Calculated properties

r²SCAN+rVV10 gives Li5Sb4 (C2/m) a net magnetization of 0.00 μB/atom.